hexagonal BaSi2 (P6/mmm), Au_{Si}, 12.5% Au; mBEEF; average DOS within approximately ±0.4 eV of the Fermi level 0.369 states/eV per atom
Nb2MoReSe8 (Pmm2), neutral Re-on-Se antisite (site 2 of 4), 24-atom cell; r2SCAN+SOC; average DOS within approximately ±0.4 eV of the Fermi level 0.347 states/eV per atom
monoclinic Nb2MoCrN4 (C2/m), Cr_{Nb}^0, 32-atom cell; r2SCAN (remark: doubtful); average DOS within approximately ±0.4 eV of the Fermi level 0.247 states/eV per atom; degree of spin polarisation around EF 11.17 %; net spin magnetization integrated over the cell 0.355 Bohr magnetons; largest atomic spin magnetic moment 2.420 Bohr magnetons
monoclinic La4SnSbSe2 (P2/m), Sn_{Se}^0 (site 2 of 2), 32-atom cell; r2SCAN+D3(BJ); average DOS within approximately ±0.4 eV of the Fermi level 0.305 states/eV per atom
Co6SiGe2 (P-62m); PBEsol; average DOS within approximately ±0.4 eV of the Fermi level 1.262 states/eV per atom; degree of spin polarisation around EF -50.95 %; largest atomic spin magnetic moment 0.938 Bohr magnetons
monoclinic La8RuIrPt2 (P2/m); PBEsol; average DOS within approximately ±0.4 eV of the Fermi level 1.050 states/eV per atom
orthorhombic Ta4Ga2N (Pbam), V_{N}^0, 28-atom cell; r2SCAN; average DOS within approximately ±0.4 eV of the Fermi level 0.462 states/eV per atom
tetragonal PtNi5Se8 (I-4m2); r2SCAN; average DOS within approximately ±0.4 eV of the Fermi level 0.546 states/eV per atom
A15 Mo3Pt (Pm-3n), Ir_{Pt}, 12.5% Ir; rev-vdW-DF2 (remark: doubtful); average DOS within approximately ±0.4 eV of the Fermi level 1.042 states/eV per atom
Zn3Al (I4/mmm), neutral Al vacancy, 32-atom cell; HSE12s; average DOS within approximately ±0.4 eV of the Fermi level 0.285 states/eV per atom
triclinic Ru3Ir2Cu2Al3 (P-1), V_{Al}^0 (8-fold site), 30-atom cell; HSE06; average DOS within approximately ±0.4 eV of the Fermi level 0.654 states/eV per atom
Pd2Si (P-62m); HSE12s; average DOS within approximately ±0.4 eV of the Fermi level 0.168 states/eV per atom
triclinic Mg5Pt4Zn4 (P-1), V_{Pt}^0, 26-atom cell; PBEsol; average DOS within approximately ±0.4 eV of the Fermi level 0.303 states/eV per atom
Pd5Si (Cmcm); HSE06; average DOS within approximately ±0.4 eV of the Fermi level 0.450 states/eV per atom
tetragonal ScPdNi2 (P4/mmm), V_{Ni}^0, 32-atom cell; PBEsol; average DOS within approximately ±0.4 eV of the Fermi level 0.948 states/eV per atom; degree of spin polarisation around EF -16.23 %; largest atomic spin magnetic moment 0.212 Bohr magnetons
NbWMo2Te8 (P-6m2), Se substituting for Te (site 1 of 4), 1 in 32; rVV10 (remark: doubtful: the cells may differ in a second way, such as a distortion that only some of them made, so their differences needn't come from the stated change); average DOS within approximately ±0.4 eV of the Fermi level 0.350 states/eV per atom